{"formula": "orthorhombic GaAl2N3", "sg": "Immm", "case": "-2% (001) biaxial strain", "xc": "GGA-PBE", "a [angstrom]": 2.869, "b [angstrom]": 4.057, "length of lattice vector c [angstrom]": 8.855, "density [g cm⁻³]": 5.339, "average nearest-neighbour interatomic distance [angstrom]": 2.019, "shortest bond length from Ga to its first coordination sphere [angstrom]": 2.028}
{"formula": "nevskite (bismuth monoselenide)", "sg": "P-3m1", "xc": "PBE+D3(BJ)", "a [angstrom]": 4.217, "length of lattice vector c [angstrom]": 22.61, "density [g cm⁻³]": 8.238, "average nearest-neighbour interatomic distance [angstrom]": 2.933, "experimental value": "a = 5.99 Å (298 K), density = 7.98 g/cm³"}
{"formula": "trigonal ZrNb4VN6", "sg": "P3m1", "case": "at p = 12 GPa", "xc": "GGA-PBEsol", "a [angstrom]": 3.052, "length of lattice vector c [angstrom]": 14.88, "density [g cm⁻³]": 8.272, "average nearest-neighbour interatomic distance [angstrom]": 2.139, "shortest bond length from Nb to its first coordination sphere [angstrom]": 2.156, "distance from niobium to the furthest atom in its first coordination sphere [angstrom]": 2.175}
{"formula": "monoclinic SnGeSi4", "sg": "Cm", "case": "+0.8% [100] uniaxial strain", "xc": "r2SCAN meta-GGA", "a [angstrom]": 11.22, "b [angstrom]": 3.978, "length of lattice vector c [angstrom]": 13.23, "density [g cm⁻³]": 3.415, "average nearest-neighbour interatomic distance [angstrom]": 2.401, "shortest bond length from Si to its first coordination sphere [angstrom]": 2.327}
{"formula": "PrDy2CrS6", "sg": "Cmc21", "xc": "GGA-PBE", "a [angstrom]": 10.71, "b [angstrom]": 13.35, "length of lattice vector c [angstrom]": 6.643}
{"formula": "In5P4Sb", "sg": "I-4m2", "xc": "GGA-PBEsol", "a [angstrom]": 4.252, "length of lattice vector c [angstrom]": 29.97, "density [g cm⁻³]": 5.026, "average nearest-neighbour interatomic distance [angstrom]": 2.583, "shortest bond length from Sb to its first coordination sphere [angstrom]": 2.758, "distance from antimony to the furthest atom in its first coordination sphere [angstrom]": 2.758}
{"formula": "Si3H", "sg": "P-3m1", "case": "-2% biaxial strain in the (0001) plane", "xc": "rev-vdW-DF2", "a [angstrom]": 3.776, "length of lattice vector c [angstrom]": 11.41, "density [g cm⁻³]": 2.010, "average nearest-neighbour interatomic distance [angstrom]": 1.915, "shortest bond length from Si to its first coordination sphere [angstrom]": 1.504, "distance from silicon to the furthest atom in its first coordination sphere [angstrom]": 2.367}
{"formula": "tetragonal EuLaB12", "sg": "P4/mmm", "xc": "PBE+U", "a [angstrom]": 4.165, "length of lattice vector c [angstrom]": 8.335}